{"compound": "gaseous RhH2Cl⁺", "system": "doublet, rearranged, cation of: chlorodihydridorhodium", "method": "ωB97X-D3(BJ)", "remark": "a ground state's spin is unsure", "Hirshfeld charge on the Rh atom [e]": 0.75, "Hirshfeld charge on each H atom [e]": 0.10, "Hirshfeld charge on the Cl atom [e]": 0.06, "Hirshfeld spin population on the Rh atom": 0.80, "Hirshfeld spin population on each H atom": 0.00, "Hirshfeld spin population on the Cl atom": 0.19}